Calculated properties

Calculations on gaseous SnH3(tBu) (name: (tert-butyl)trihydridotin) with B2GP-PLYP-D3(BJ)//ωB97X-D3(BJ) (remark: not checked against measurements) yield a vertical ionization energy of 9.18 eV and an adiabatic ionization energy of 8.22 eV.

With CCSD(T)//ωB97X-D3(BJ), we obtain for gaseous Rh(CO)2 (name: dicarbonylrhodium) (remark: not checked against measurements) a vertical ionization energy of 8.19 eV, a vertical electron affinity of 1.57 eV, an adiabatic electron affinity of 2.23 eV and an anion vertical detachment energy of 2.55 eV.

Calculations on gaseous SnH2Me (name: dihydrido(methyl)tin) with CCSD(T)//ωB97X-D3(BJ) (remark: not checked against measurements) yield a vertical ionization energy of 7.91 eV, an adiabatic ionization energy of 7.13 eV, a vertical electron affinity of 1.13 eV, an adiabatic electron affinity of 1.74 eV and an anion vertical detachment energy of 2.17 eV.

With CCSD(T)//ωB97X-D3(BJ), we obtain for gaseous CHI2 (name: diiodomethyl radical) (remark: not checked against measurements) a vertical ionization energy of 7.71 eV, a vertical electron affinity of 0.95 eV, an adiabatic electron affinity of 1.93 eV and an anion vertical detachment energy of 2.72 eV.

Calculations on gaseous CCl2Br2 (name: dibromodichloromethane) with r²SCAN-D4//ωB97X-D3(BJ) (remark: this method's mean absolute error is over its lab check's limit) yield a vertical ionization energy of 10.05 eV.

With CCSD(T)//ωB97X-D3(BJ), we obtain for gaseous AsOF2 (name: difluorooxoarsenic) (remark: not checked against measurements) a vertical ionization energy of 12.05 eV, an adiabatic ionization energy of 10.70 eV, a vertical electron affinity of 3.83 eV, an adiabatic electron affinity of 4.13 eV and an anion vertical detachment energy of 4.46 eV.

Calculations on gaseous Zn(NEtMe)2 (name: bis(ethylmethylamido)zinc) with PBE0-D3(BJ)//ωB97X-D3(BJ) (remark: not checked against measurements) yield a vertical ionization energy of 7.17 eV and an adiabatic ionization energy of 6.81 eV.

Calculations on gaseous NbBr3 (name: niobium tribromide) with B2GP-PLYP-D3(BJ)//ωB97X-D3(BJ) (remark: not checked against measurements) yield a vertical ionization energy of 7.73 eV, an adiabatic ionization energy of 7.59 eV, a vertical electron affinity of 1.94 eV, an adiabatic electron affinity of 2.20 eV and an anion vertical detachment energy of 2.45 eV.